DFT results

| Crystal | Symmetry | System | Functional | Remark | Result |
|---|---|---|---|---|---|
| CdZn<sub>6</sub>S<sub>7</sub> | R3m | point defect Se<sub>S</sub> (site 4 of 7), substituted fraction x = 1/21 | r²SCAN | - | lattice constant a 3.860 Å; lattice constant c 66.66 Å; mean distance from the doped site to its 4 nearest neighbours 2.436 Å; change in volume per atom 0.731 % |
| SrNi4In2 | I4/mcm | Sn substituting for In, 1 in 8 | GGA-PBEsol | - | substitution energy -0.52 eV |
| double perovskite Ba<sub>2</sub>LuTaO<sub>6</sub> | - | - | HISS | - | computed widest gap near the Fermi level 5.888 eV; computed gap between filled and empty levels 5.888 eV |
| ScAgZnAl (110) surface | F-43m | 9.1 Å thick | rVV10 | - | computed band gap 0.00 eV |
| Y6Bi2Sb3Te | P-1 | In substituting for Sb (site 1 of 2), 1 in 9 | GGA-PBEsol | - | density of states within about 0.4 eV of the Fermi level 0.266 states/eV per atom |
| K2SnTeO6 | R3 | neutral Te interstitial, 30-atom cell | r2SCANh | - | computed widest gap near the Fermi level 2.614 eV; computed gap between filled and empty levels 1.511 eV |
| Ti<sub>12</sub>Al<sub>2</sub>SnPb | P3m1 | - | vdW-DF3-opt1 | doubtful: it includes the strain energy of another functional's geometry | energy of formation -0.24 eV/atom |
| Ti<sub>3</sub>CrCN<sub>3</sub> | R3m | neutral point defect N<sub>C</sub>, 32-atom supercell | HSE | - | density of states within about 0.4 eV of the Fermi level 0.230 states/eV per atom; spin polarisation near the Fermi level -30.44 %; net spin moment of the cell 8.919 μB; largest spin moment on one atom 2.439 μB |